First-principles data

Bi diffusing by the vacancy mechanism in Os (P63/mmc) (substitutional on the Os site, paired with V_Os) was studied in RPBE on r²SCAN geometries (remark: the same calculation in r2SCAN missed its lab check on differences between solutes), where its activation energy of diffusion with equilibrium vacancies equals 5.13 eV and its activation energy of diffusion at a fixed vacancy concentration equals 2.06 eV.